* tetragonal NbVF6 (I4/m): GGA-PBE mass density 3.28 g/cm³, formation energy with respect to competing phases 44 meV per atom, cohesive energy per atom 5.24 eV per atom
* rhombohedral La2Al3I12Br3 (R3): HSE calculated E_g 3.9 eV
* Ni3Zn2Al (P4/mmm): r²SCAN net magnetic moment μ 0.0 μ_B/atom
* monoclinic SiB5C (C2/m): GGA-PBE shear modulus of elasticity 169 GPa, Young's modulus E 391 GPa
* Tl(PF6)Ar2 (P4/mbm): r²SCAN volume 21 Å³ per atom
* NdLuO3 (Pnma): GGA-PBE mass density 8.38 g/cm³, formation energy with respect to competing phases 25 meV per atom
* tetragonal MnFeNi2Sb2 (P-4m2): r²SCAN+rVV10 heat of formation -0.2 eV per atom
* monoclinic Cs3LiS2 (P21/m): r²SCAN r2SCAN-calculated ε_inf 3.57
* rhombohedral LiHfZr3Cl4 (R-3m): r²SCAN+D4 net magnetic moment μ 0.0 μ_B/atom
* triclinic CuMnF4 (P1): r²SCAN+U volume 12 Å³ per atom
* tetragonal RaZn2Si2 (I4/mmm): GGA-PBE volume 22 Å³ per atom
* trigonal KMnNi2P2 (P-3m1): r²SCAN volume 17 Å³ per atom
* TaNiGa (F-43m): GGA-PBE net magnetic moment μ 0.0 μ_B/atom
* orthorhombic KLaPtO3 (Pmmn): r²SCAN net magnetic moment μ 0.0 μ_B/atom
* orthorhombic Ag2HgGeSe4 (Pmn21): r²SCAN+rVV10 heat of formation -0.2 eV per atom
* rhombohedral LuSF (R-3m): HSE calculated minimum direct band gap 4.46 eV
* Mg2Ru5Sn2Sb (C2/m): the RPA on formation and cohesion (on PBEsol's orbitals) RPA atomization energy per atom 4.62 eV per atom
* triclinic Fe2IrTcO8 (P-1): r²SCAN volume 10 Å³ per atom
* orthorhombic LiZn2AlS4 (Pmn21): G0W0 with the Wannier-Mott model (from r²SCAN) lowest G₀W₀-BSE excitation energy at Q = 0 4.64 eV
* manganocolumbite (manganese niobate): r²SCAN+U net magnetic moment μ 0.0 μ_B/atom
* Hf2BSe MAX phase: r²SCAN heat of formation -1.2 eV per atom
* cubic TaOs2 (Fd-3m): GGA-PBE mass density 19.34 g/cm³, formation energy with respect to competing phases 175 meV per atom, cohesive energy per atom 8.32 eV per atom, Fermi-level density of states 1.04 per eV per atom
* tetragonal Cs4Ba2As2Te (I4/mmm): GGA-PBE heat of formation -0.8 eV per atom
* cubic Li2AuBi (F-43m): PBEsol, from the elastic constants longitudinal sound velocity v_l (polycrystalline average) 2.86 km/s, v_t (polycrystal) 1.28 km/s, Θ_D (elastic) 151 K